Calculated properties

Calculations on CoNi3Cu2 (P3m1) with BEEF-vdW yield a magnetization M of 0.53 Bohr magnetons per atom. With PBEsol, we obtain for La2YScO6 (P-6m2) a static dielectric constant of 20.2. With MACE-MPA-0 (machine-learned potential), we obtain for Hf2ZrTiIr8Zn4 (Imm2) a G_VRH of 38.87 GPa, an E_Hill of 108.5 GPa, a maximum zone-centre vibrational frequency of the computational cell of 254.9 1/cm, a formation energy referenced to the I-4m2 phases of HfTiIr4Zn2 and HfZrIr4Zn2 of 6.658 meV/atom, a Hill-averaged Poisson ratio of 0.395 and a longitudinal sound velocity vl (polycrystalline) of 3.801 km/s. Calculations on P substituting for Se in a sheet of Mg2SeI2 (1 in 9) with r2SCAN yield a lattice constant a of 4.020 Å, a thickness t measured between outermost atomic centres of 6.622 Å, a mean dopant-site bond length (CN = 6) of 2.673 Å and a relative change in area per atom of -0.992 %. With OFR2, we obtain for TiAuAl (P-6m2) a theoretical Eg of 0.00 eV. Calculations on CsScS2(11-20) surface (R3m) (17.2-Å-thick slab) with HISS yield a theoretical Eg of 3.30 eV. With rev-vdW-DF2+U, we obtain for a N atom occupying an O lattice site (site 1 of 4) in Cu4Ga3AlO8 (P-3m1) (12.5% N substitution) (remark: doubtful: the moment doesn't fit the electron count, so bands are partly filled on this k-mesh) a net magnetic moment of the simulation cell (spin only) of 0.868 μ_B and a max. atomic spin moment ms of 0.401 μ_B. With PBEsol, we obtain for BaHfAs2 (R-3m) a minimum optical phonon frequency ω_min at the Γ point (imaginary modes negative) of 83.77 1/cm. Calculations on a neutral vacancy on the In sublattice in KInH (R-3m) (24 atoms/cell) with r2SCANh (remark: doubtful) yield a net magnetic moment of the simulation cell (spin only) of 0.500 μ_B and a max. atomic spin moment ms of 0.033 μ_B. With r2SCAN+D3(BJ)-ATM+SOC, we obtain for V5Ge (Cmmm) a V/N of 13.2 Å³ per atom. Calculations on YZrGe(001) surface (I4/mmm) (7.9-Å-thick slab) with HSE12s yield a theoretical Eg of 0.00 eV. With PBEsol, we obtain for Ti4NiGaN2 (P-6m2) an incompressibility of 184 GPa. With r2SCAN, we obtain for Hf2TiN3 (P21/m) a theoretical Eg of 0.00 eV. With DD-RSH-CAM, we obtain for an Au atom occupying a Cr lattice site in BaCrP2O7 (P-1) (substituted fraction x = 1/4) a theoretical largest Eg near the Fermi energy of 6.073 eV, a theoretical E_LUMO − E_HOMO of 6.073 eV, a net magnetic moment of the simulation cell (spin only) of 11 μ_B and a max. atomic spin moment ms of 3.448 μ_B. Calculations on Ge substituting for Al in tau-MnAl (P4/mmm) (1 in 16) with PBEsol (remark: doubtful: it relaxed to a cell whose proportions differ from the given one's by over 8%) yield an electronic DOS in a window of about ±0.4 eV centered on the Fermi energy of 0.587 states/eV per atom, a near-EF spin polarization of -40.82 %, a net magnetic moment of the simulation cell (spin only) of 35.53 μ_B and a max. atomic spin moment ms of 2.261 μ_B. Calculations on a Zr atom occupying an Ir lattice site in IrSn2 (Fm-3m) (substituted fraction x = 1/8) with r2SCAN yield an electronic DOS in a window of about ±0.4 eV centered on the Fermi energy of 0.414 states/eV per atom.